Calculated properties

| Formula | Symmetry | System | Functional | Remark | Result |
|---|---|---|---|---|---|
| tetragonal Ta3Cr5N4 | P4mm, no. 99 | neutral missing N atom (v(N)) (site 1 of 4), supercell of 48 atoms | DFT (r2SCAN) | doubtful | N(E) within ~0.4 eV of E_F 0.347 states/eV per atom; spin polarization P close to the Fermi level -8.76 %; total spin moment per cell 7.735 μB; maximum spin magnetic moment on a single atom 2.553 μB |
| Cu2ZnSnS2Te2 | Fmm2 | - | DFT (r2SCAN) | - | cell volume per atom 24 Å³ per atom |
| orthorhombic Mg4YAg | Pmma, no. 51 | (001) slab, 22.9 Å slab | r2SCAN+SOC | doubtful: it includes the strain energy of another functional's geometry | surface energy σ 1.0 J/m2 |
| monoclinic Ag2H2OFI | P2_1, no. 4 | - | hybrid DFT (HSE06) | - | calculated largest E_g near the Fermi energy 2.184 eV; calculated E_LUMO − E_HOMO 2.184 eV |
| tetragonal ZrSnSe4 | I-4, no. 82 | - | hybrid DFT (HSE06) | - | calculated largest E_g near the Fermi energy 1.712 eV; calculated E_LUMO − E_HOMO 1.712 eV |
| hexagonal Ti2CSi | P6_3/mmc, no. 194 | - | DFT (r2SCAN) | - | N(E) within ~0.4 eV of E_F 0.376 states/eV per atom |
| tetragonal TaW2Mo | P4mm, no. 99 | (110) slab, 9.0 Å slab | DFT (r2SCAN) | - | E_vac − E_F 4.7 eV |
| tetragonal Sc6Ir3RhSn2 | I4mm, no. 107 | - | DFT-PBEsol | - | E_form -0.9 eV atom⁻¹ |
| cubic Co3Pd | Pm-3m, no. 221 | - | MACE-MPA-0 (machine-learned potential) | - | E_form 0.1 eV atom⁻¹ |
| rhombohedral Sc2InSe | R-3m, no. 166 | - | hybrid DFT (HSE06) | - | N(E) within ~0.2 eV of E_F 0.444 states/eV per atom; Fermi velocity averaged over the Fermi surface 5.034 10⁵ m/s |
| monoclinic Mg2BrI3 | Pm, no. 6 | freestanding sheet, 2-layer stack | TASK | - | orientationally averaged effective hole mass (harmonic average) 0.558 m0 |
| hexagonal Ta2N | P-31m, no. 162 | O replacing N (O(N)) (site 2 of 2), 1 out of 9 | DFT (r2SCAN) | - | ΔE_sub -0.3 eV |
| orthorhombic Cu2GeS2Te | Imm2, no. 44 | (100) slab, 5.9 Å slab | HLE16 | - | E_vac − E_F 6.7 eV |
| MgTaRuCo | F-43m | Rh substituting for Co, 1 in 8 | DFT (r2SCAN) | - | N(E) within ~0.4 eV of E_F 0.235 states/eV per atom |
| cubic Ba2LaFeO6 | Fm-3m, no. 225 | - | DFT-PBEsol | not the ground state | electron effective mass m* 0.95 m0 |
| tetragonal Pd15AgSn4 | P4/mmm, no. 123 | neutral missing Sn atom (v(Sn)) (site 1 of 2), supercell of 40 atoms | DFT (r2SCAN) | - | N(E) within ~0.4 eV of E_F 0.652 states/eV per atom |
| monoclinic YSc4In2N7 | C2/m, no. 12 | - | PET-OMat-S (machine-learned potential) | - | Hill-averaged shear modulus G_H 107.1 GPa; aggregate Young's modulus Y (VRH) 266.1 GPa; ν_H 0.242 |
| monoclinic Co2Ni3Cu2 | Cm, no. 8 | - | PET-OMat-S (machine-learned potential) | - | aggregate shear-wave velocity V_S 2.967 km/s; θ_D^el 443.3 K |
| cubic ScPdCuSn | F-43m, no. 216 | - | vdW-DF2 | - | N(E) within ~0.4 eV of E_F 0.381 states/eV per atom |
| CdI2-type CaI2 | P-3m1 | - | HSE06+D3 | - | calculated smallest valence-to-conduction band gap at the same k-point 5.199 eV; orientationally averaged effective hole mass (harmonic average) 0.871 m0 |
| Mg2ZnN2 | I4/mmm | (100) surface, 6.3 Å film | DFT (LDA) | - | E_vac − E_F 3.6 eV |
| monoclinic In8P3As2Sb3 | Cm, no. 8 | neutral missing In atom (v(In)) (site 8 of 8), supercell of 48 atoms | DFT (r2SCAN) | - | calculated E_LUMO − E_HOMO 0.000 eV |
| monoclinic GaAl3B2P6 | C2, no. 5 | - | DD-RSH-CAM | - | calculated largest E_g near the Fermi energy 1.655 eV; calculated E_LUMO − E_HOMO 1.655 eV |
| tetragonal Ba2HfS2Se2 | I4/mmm, no. 139 | (100) slab, 12.3 Å slab | sX-LDA | - | calculated bandgap 1.0 eV |